First-principles data

We ran r²SCAN+rVV10 on a loss peak (mostly the O-H stretch of OH bonded to Ga) in the infrared difference spectrum (after less before, reacting groups only, field normal to the surface, 20 cm-1 line width) of the step O-H* + SiMe3(NMe2) → O-SiMe3* + HNMe2 on amorphous InGaZnO4 surface model (OH coverage = 6.9 nm⁻²) (1.2 nm² surface cell) (remark: not checked against measurements; one small patch, and a learned potential made the glass; the product may have lower forms) and found that its integrated IR intensity of a single line as high as the loss peak, per cell is 8.0 km/mol.
We ran r²SCAN+rVV10 on a loss peak (mostly the Si-H stretch of SiH bonded to three Ru) in the infrared difference spectrum (after less before, reacting groups only, field normal to the surface, 20 cm-1 line width) of the step SiH2* → SiH* + H* (earlier: SiH4 dissociates at its bond to H, then the fragment gives H to the face) on bare Ru(0001) (1.0 nm² cell) (remark: not checked against measurements; one H had left the Si atom beforehand, which the equation doesn't show; the product may have lower forms) and found that its integrated IR intensity of a single line as high as the loss peak, per cell is 40 km/mol.
When a loss peak (mostly the antisymmetric C-H stretch of CH3 bonded to Si) in the infrared difference spectrum (after less before, reacting groups only, field normal to the surface, 20 cm-1 line width) of the step O-SiMe3* + Al2Me6 → O-Al2Me5* + SiMe4 (earlier: SiMe3(NMe2) binds at O-H and loses NMe2 as HNMe2) on α-cristobalite SiO2(101) with 4.9 single silanols per nm² (1.6 nm² cell) is calculated with r²SCAN+rVV10 (remark: not checked against measurements; the product may have lower forms), the integrated IR intensity of a single line as high as the loss peak, per cell is 8.2 km/mol.
When a loss peak (mostly the N-H stretch of hydrogen-bonded NH2 bonded to Hf and Si) in the infrared difference spectrum (after less before, reacting groups only, field normal to the surface, 20 cm-1 line width) of the step N-H* + N-HfCl3* → (N)2HfCl2* + HCl (earlier: HfCl4 binds at N-H and loses Cl as HCl) on β-Si3N4(0001) with 6.0 NH2 and 6.0 NH per nm² (1.5 nm² cell) is calculated with r²SCAN+rVV10 (remark: not checked against measurements; the product may have lower forms), the integrated IR intensity of a single line as high as the loss peak, per cell is 30 km/mol.
We ran r²SCAN+rVV10 on a loss peak (mostly the C-H stretch of CH3 bonded to Mo and Si) in the infrared difference spectrum (after less before, reacting groups only, field normal to the surface, 20 cm-1 line width) of the step Cl* + SiMe3* → SiMe3Cl (earlier: SiMe3Cl dissociates at its bond to Cl) on bare Mo(110) surface (1.1 nm² surface cell) (remark: not checked against measurements; the product may have lower forms) and found that its integrated IR intensity of a single line as high as the loss peak, per cell is 5.8 km/mol.